Computed values

* diamond cubic silicon (space group Fd-3m), nickel-selenium pair (Ni_i–Se_Si), charge +1, spin 1/2, about Cs symmetry, nucleus: Si with 4 Si at 2.35 to 2.36 Å, 5.8 Å from the atom with the most spin, mean of 2 alike: DD-PBE0 on HSE06 geometries (remark: probably depends on the cell's size; the isotropic part lacks core polarization) ²⁹Si isotropic hyperfine coupling constant -16.3 MHz, A_dip(²⁹Si) (A∥ = A_iso + 2A_dip) -0.50 MHz
* 4H-silicon carbide, phosphorus-chlorine pair (P_Si–Cl_C), 4H polytype, charge +1, spin 1/2, on the hexagonal site of C and the hexagonal site of Si, about Cs symmetry, nucleus: Si with 4 C at 1.89 to 1.90 Å, 2.65 Å from the atom with the most spin: hybrid DFT (HSE06) (remark: the isotropic part lacks core polarization) ²⁹Si isotropic hyperfine coupling constant -0.42 MHz, A_dip(²⁹Si) (A∥ = A_iso + 2A_dip) -1.43 MHz